First-principles data

Crystal & Case & Method & Substitution energy [eV] \\
\hline
Heusler ZrRu2Sn & Al_{Sn}, 1 in 8 & DFT (PBEsol) & -0.40 \\